Simulation summary

formula & space group & case & functional & remark & result \\
\hline
Co incorporated on an interfacial Al lattice site in a commensurate Al$_{3}$Sc(111)/Ti(0001) heterostructure & - & substituting for Al 1.2 Å from the interface plane, one solute atom per 0.87 nm², matched at 1:4 surface cells, rotated by 0°, Ti strained by -1.6% and -1.6% & DFT-r2SCAN & not checked against measurements; an idealized interface, with no sites tried inside the Ti & segregation energy relative to a substitutional site in bulk Al$_{3}$Sc (negative = favorable segregation) 0.38 eV \\
Nb at the Σ13 (31-40) symmetric tilt grain boundary about [0001] in hcp Ru & - & one solute atom per 0.83 nm² & DFT-PBEsol & the same calculation in r2SCAN missed its lab check & solute segregation energy to the lowest-energy site from a substitutional site in bulk Ru (negative if bound) -1.08 eV \\
diamond cubic Si & Fd-3m, #227 & pair made of an interstitial vanadium atom and a substitutional Au impurity, charge +1, spin 1/2, about C2v symmetry & PBEsol on HSE06 geometries & the ground state is unsure; may be spin-contaminated & N↑ − N↓ summed over all Au atoms -0.11 electrons; N↑ − N↓ summed over all Si atoms -0.01 electrons; N↑ − N↓ summed over all V atoms 1.12 electrons \\
low-cristobalite SiO$_{2}$(101) with surface fluorine at an areal density of 4.9 nm⁻² & - & N atom (in C6H18N3Zr; bonded to 2 C and Zr; one of 2 alike) of reacted Zr(NMe2)4 (split into C6H18FN3Zr (with F from the slab, on O and Si) and C2H6N (on Si)), coverage 0.61 per nm² & r²SCAN ΔSCF on r²SCAN+rVV10 geometries & its lab check passed, but had no case like this; other products may be lower & BE(N 1s) relative to E$_{vac}$ of the surface prior to adsorption (single-line experimental calibration) 404.14 eV \\
α-Al$_{2}$O$_{3}$ & - & Tc at the Al position (Tc$_{\mathrm{Al}}$), net spin 2 μB at charge 0 and 1 μB at charge -1 & DFT-HSE06 & such values missed their lab check & emission FWHM at 0 K for electron capture in charge state 0 0.72 eV; FWHM at 0 K of the luminescence from hole capture by a centre of charge -1 0.72 eV \\
the gas-phase oxygen transfer Ir(EtCp)(CO) + N2O → IrO(EtCp)(CO) + N2 & - & - & PBE0-D3(BJ)//ωB97X-D3(BJ) & the same calculation in ωB97M-V missed its lab check on activation energies; strong spin-orbit coupling is left out; a far lower saddle may exist & H(TS) − ΣH(isolated starting reactants) at 298 K for step 1 of 2 on the singlet path -33.8 kJ mol⁻¹ \\
0.5 ML O(3-fold hollow)/W(110)-(2×1) & - & surface O atom (bonded to 3 W, and to Ti of the adsorbate; 0.3 Å above the adsorbate-free surface's top heavy atom; one of 2 alike) beside the adsorbed product of the step TiCl4 → TiCl3* + Cl*, coverage 0.88 per nm² & r²SCAN on r²SCAN+rVV10 geometries & the product may have lower forms & ground-state partial charge on O from Bader analysis -1.18 e; QTAIM charge of O in the presence of the core hole, including the hole's charge -0.79 e; peak-to-peak variation of the initial-state oxygen 1s shift among like atoms 0.19 eV \\
atomic I adsorbed on Al-terminated γ-TiAl(110) precovered with 17.5 Al per nm² & - & 1.37 nm² cell & r²SCAN+rVV10//rev-vdW-DF2 & the same calculation in rev-vdW-DF2 missed its lab check on clean surfaces; the slab's lower magnetic state isn't used & E$_{ads}$ (negative if bound) -3.06 eV; weakening of adsorption relative to the clean surface (positive if weaker) -0.46 eV \\
Al4Sb3As & P-43m & Pd on Al's site, an ordered alloy & r²SCAN+rVV10 with HSE06 band edges & a charge may not be stable & lowest stable charge state q -2 e \\
gas-phase ligand-exchange reaction Rh(CH$_{2}$CHCH$_{2}$)$_{3}$ + Zn(C$_{2}$H$_{5}$)$_{2}$ → Rh(CH$_{2}$CHCH$_{2}$)$_{2}$(C$_{2}$H$_{5}$) + Zn(CH$_{2}$CHCH$_{2}$)(C$_{2}$H$_{5}$) & - & - & ωB97X-D3(BJ) & - & new Rh–C bond length in the first product 2.03 Å; first-product Mayer bond order for the newly created Rh–C bond 0.96; Hirshfeld stockholder charge on the first product's rhodium atom 0.37 e; length of the newly formed Zn–C bond in the second product 1.96 Å; BO_Mayer(Zn–C) of the new bond in product 2 1.02; Hirshfeld atomic charge of Zn in the second reaction product 0.49 e \\
Pbcn Hf$_{0.5}$Zr$_{0.5}$O$_{2}$ (100) slab in vacuum (6 cation layers) & - & indexed on a 4.9 × 5.7 × 5.2 Å cell, Hf and Zr in alternate planes, bare & one-shot HSE06 on r²SCAN+rVV10 orbitals and geometries & not checked against measurements; it may have no barrier to the lower form; only metastable & γ$_{surf}$ (mean of both faces) 1.89 J m⁻²; ΔE vs. bulk monoclinic (P21/c) 664.2 meV per cation \\
the aqueous equilibrium [Co(H2O)6]²⁺ + C9H6NO⁻ ⇌ [Co(C9H6NO)(H2O)4]⁺ + 2 H2O & - & ligand, in any protonation state: 8-hydroxyquinolinate & PBE0-D3(BJ)/SMD//B3LYP-D4 with no outer waters & the same calculation in ωB97M-V/SMD missed its lab check; the method's mean absolute error on like measurements is 10.0 log units & log₁₀ K$_{bind}$ (25 °C) 17.4 \\
gaseous SeCl(NEt2) & - & name: chloro(diethylamido)selenium & G0W0@ωB97X-D3(BJ)//ωB97X-D3(BJ) & not checked against measurements & electron binding energy of occupied level 16, numbered downward from the highest with degenerate levels taken together 20.5 eV; electron binding energy of occupied level 17, numbered downward from the highest with degenerate levels taken together 21.9 eV; electron binding energy of occupied level 18, numbered downward from the highest with degenerate levels taken together 23.4 eV; electron binding energy of occupied level 19, numbered downward from the highest with degenerate levels taken together 24.8 eV; electron binding energy of occupied level 20, numbered downward from the highest with degenerate levels taken together 25.1 eV; electron binding energy of occupied level 21, numbered downward from the highest with degenerate levels taken together 28.7 eV \\
initially bare rutile TiO2(110), after adsorbing 7.8 HBr per nm² & - & reaction HBr(g) → HBr(surface, split or whole), 1.15 nm² cell & r²SCAN+rVV10 & not checked against measurements; a rebuilt layer, which a real surface needn't reach; sensitive to the slab's thickness & mean reaction energy between zero coverage and this coverage -0.88 eV; mean energy of reaction for raising the coverage from 5.2 per nm² to this value -0.31 eV \\
reaction Al(C2H5)(Cp)* → Al(Cp)* + C2H5* on Al-terminated NiAl(100) & - & - & optB88-vdW//rev-vdW-DF2 & this method puts whole depositions too far uphill; an adsorbate's ring lies on the surface, and has nearly left its metal & reaction energy at infinite separation of the adsorbed species -0.38 eV \\
a-SiO$_{2}$ with OH:Si = 1:6 (Si$_{36}$O$_{75}$H$_{6}$ cell) & - & reaction Si-OH + H2S → Si-SH + H2O of one molecule with one Si-OH bond, at one 1.61 Å bond picked for a low transition state, with the attacked Si bonded to 4 O, and the leaving O to 1 H and 1 Si at an angle of 125° to the bond, at the transition state & r²SCAN+rVV10 & the glass is a bond-switching model; the highest of 2 saddles & wavenumber of the imaginary mode with the remaining glass immobilised 395 cm⁻¹; Si–O distance for the scissile bond (attacked to departing atom) 1.74 Å; Si(attacked)–S(molecule) distance 2.66 Å; S(molecule)–H(transferred) distance 1.81 Å; distance d(O–H) between the leaving and transferred atoms 1.08 Å \\
ZrSi$_{2}$ & Cmcm, #63 & interstitial B atom (B$_{\mathrm{i}}$), most stable site, B takes a site of Si and pushes that atom out, B next to 3 Si, host Si displaced off the lattice sites & DFT-r2SCAN & - & shortest B-Si interatomic distance 2.04 Å; B–vacancy distance (vacancy on the nearest ideal Si site) 0.32 Å \\
trivalent Si center back-bonded to two Si atoms and one O atom near the Si(001)/HfSiO$_{4}$ interface & - & 0.7 Å into the Si from interface 1, the upper (001) face of Si against HfSiO4, total charge 0, reaction: Si-H + H′2 → Si-H′ + HH′ & HISS & one path at one site in one model; the products have a lower arrangement; the same calculation in HSE06 missed its lab check & energy of the reaction end point, taking the isolated charge-neutral passivated site plus H$_{2}$(g) as zero 0.38 eV \\
pristine (110) surface of rutile SnO$_{2}$ & - & ordered monolayer of the phosphonic acid C11H25O4P (R-PO(OH)2 → RPO3H* + H*, R = 11-hydroxyundecyl, H* on a surface anion), 2.33 molecules per nm², 1 per cell & rev-vdW-DF2 & this kind of calculation missed its lab check; sensitive to the slab's thickness; protons moved, so the layer isn't quite the equation's product & height of the monolayer's topmost atom above that of the uncoated surface, excluding hydrogen atoms 8.0 Å \\
Ta-substituted rutile GeO$_{2}$ (P42/mnm) ([Ta] = 7.5×10²⁰ cm⁻³, 2.08% of Ge sites) & - & periodic array of neutral dopants, at the undoped r2SCAN lattice, no spin-orbit coupling & TASK on r²SCAN geometries & not checked against measurements & lowest majority-spin CBM sublevel shift (doped minus undoped) -0.007 eV; spectral weight of the lowest CBM-derived majority-spin level 14 %; doping-induced conduction band edge shift ΔE$_{c}$ for the second split level from the bottom (majority spin) 0.103 eV; w$_{2}$ of the split conduction band minimum (majority spin) 84 % \\
(0001)-oriented hexagonal La$_{2}$O$_{3}$ with a hydroxylated surface carrying 10.0 OH sites per nm² & - & surface O atom (bonded to H and 2 La, and to Al of the adsorbate; 0.2 Å above the adsorbate-free surface's top heavy atom) beside the adsorbed product of the step O-AlCl2* + H2O → O-AlCl(OH)* + HCl (earlier: AlCl3 monomer binds at O-H and loses Cl as HCl), coverage 0.83 per nm² & r²SCAN ΔSCF on r²SCAN+rVV10 geometries & its lab check passed, but had no case like this; one of several forms of this termination; the surface is metastable, as it has a lower form; the product may have lower forms; a little less sure, as it converged slowly & BE(O 1s) relative to E$_{vac}$ of the surface prior to adsorption (single-line experimental calibration) 535.76 eV \\
Al$_{2}$O$_{3}$-covered GaN(0001) & - & Ga atom (bonded to 1 H at 1.82 Å and 4 N at 1.98 to 2.06 Å; bonded to the added H; 3.4 Å into the GaN from the interface at the Ga face (0001) of GaN) at interstitial H (charge -1; 2.7 Å into the GaN from the interface at the Ga face (0001) of GaN) in a stack & r²SCAN ΔSCF on HSE06 geometries & atoms' shifts narrowly missed their lab check; one small model of the interface; the glass has partly ordered & Ga 2p core-level shift (CLS) referenced to the same atom in the defect-free cell -0.72 eV \\
W(110)/monoclinic HfO$_{2}$(010)/W(110) with an excess of 5.6 O atoms nm⁻² & - & added O atom (bonded to 3 W at 2.07 to 2.19 Å and 2 Hf at 2.28 to 2.78 Å; 1.3 Å outside the electrode's outer plane) at interstitial O (1.3 Å outside the electrode's outer plane) in a stack & r²SCAN ΔSCF & atoms' shifts narrowly missed their lab check; one small model of the interface; the shift's zero is unsure by a few tenths of an eV & O 1s core-level binding-energy shift ΔE$_{B}$ from the mean peak position 3 to 5.5 Å from the metal in monoclinic HfO$_{2}$(010) with the defect absent 0.04 eV \\
amorphous In-Ga-Zn oxide (In:Ga:Zn = 5:1:3) & - & O atom (bonded to 2 In and 2 Zn at 2.00 to 2.20 Å), defect-free, quenched sample 6 & HSE06 on r²SCAN geometries & such values missed their lab check; a learned potential made the glass & ¹⁷O quadrupole coupling C_Q (eQV_zz/h) 2.22 MHz \\
Al(C$_{2}$H$_{5}$)$_{2}$Cl on Al-terminated D0₂₃-ZrAl$_{3}$(110) & - & - & rev-vdW-DF2 & some starts fell apart, so it may be short-lived & ΔZPE_ads -0.01 eV; q$_{Bader}$(ads) -1.16 e; ΔΦ upon adsorption (1 adsorbate per 1.47 nm²) 0.00 eV; highest harmonic vibrational frequency of the adsorbate 2983 cm⁻¹ \\
otherwise clean GaSb(110) & - & reaction PH2* → PH* + H* (decomposition of an adsorbed fragment; the group's H moves to a surface Sb atom that is three or more bonds from its site, and its P atom bonds to a surface Ga atom that is two bonds from its site) at two bonded surface atoms (Ga-PH2 and Sb-H), 1.58 nm² cell & RPBE//r²SCAN+rVV10 & r2SCAN+rVV10 missed its lab check on barriers; the surface rearranged as it relaxed & activation energy 1.73 eV; E$_{a}$,rev 0.19 eV \\
Co & Fm-3m, #225 & adsorbed Cl* on the (111) facet, unreconstructed, with the B step (close-packed, with a triangular microfacet), on the vicinal (332) surface with terraces 11.3 Å wide, one Cl per 7.3 Å of step, with Cl in the terrace's middle, in an fcc hollow, bonded to 3 Co of the terrace & r²SCAN+rVV10 on rescaled PBEsol geometries & not checked against measurements & ΔE vs. lowest-energy terrace site 0.09 eV \\
water-induced Ge–O bond scission in the SiGe-oxide model cluster Ge(OH)$_{3}$-OSiH$_{3}$ in aqueous media & - & 6 further explicit waters, in pure water, associative path & ωB97M-V/SMD//B3LYP-D4 & this method missed its lab check & relative Gibbs energy of the post-reaction complex (25 °C, separated reactants as zero) 20.5 kJ mol⁻¹ \\
the reaction HCOOH* → COOH* + H* on Mo(321) precovered with 9.0 CO per nm² & - & 1.11 nm² cell & harmonic transition-state theory on rev-vdW-DF2 & this method missed its lab check on clean surfaces' barriers; the surface itself rearranges; the layer has a lower arrangement that the search missed; the layer rearranges into a higher form than its reference, and a lower one may exist; the search may have missed a lower arrangement of the layer & log10(k$_{1}$/s⁻¹), forward step, T = 200 °C 7.2; log10(k$_{1}$/s⁻¹), forward step, T = 300 °C 8.1; log10(k$_{1}$/s⁻¹), forward step, T = 400 °C 8.8 \\
Ge(110):F with one F per top Ge & - & etch step (*Ge)GeF3 + Br(g) → *Ge• + GeBrF3(g) (Br• breaking the last Ge-Ge back bond; once the site has reacted with 2 F2), 1.36 nm² cell & HSE06-D3(BJ)//r²SCAN+rVV10 with a ωB97M-V cluster correction & not checked against measurements; other bonds change too; without the halogen atom's spin-orbit coupling & energy of the separated products relative to the separated reactants -1.51 eV; energy of the adsorbed products relative to the separated reactants, before desorption -2.00 eV \\
an extra Sn atom in hydrogenated amorphous carbon (a-C:H) with 36% H & - & charge +2, Fermi level at mid-gap, mean over cells' lowest sites & r²SCAN+rVV10 on r²SCAN geometries & not checked against measurements; the glass is a bond-switching model; charge or spin leaves the guest in some cells & E$_{sol}$ (ref. bulk Sn) 4.94 eV; E$_{sol}$ vs. isolated Sn atom 1.56 eV \\
bare Cu(111) surface & - & surface Cu atom (bonded to 9 Cu, and to N of the adsorbate; 0.2 Å above the adsorbate-free surface's top heavy atom) beside the adsorbed product of the step NMe2* → MeN=CH2* + H* (earlier: NMe2 is adsorbed alone), coverage 1.14 per nm² & RPBE ΔSCF on r²SCAN+rVV10 geometries & its lab check passed, but had no case like this; the product may have lower forms & Cu 2p3/2 core-level binding energy relative to E$_{F}$ (calibrated against one experimental peak) 932.55 eV; Cu 2p3/2 chemical shift referenced to the substrate's own Cu 2p3/2 line -0.26 eV \\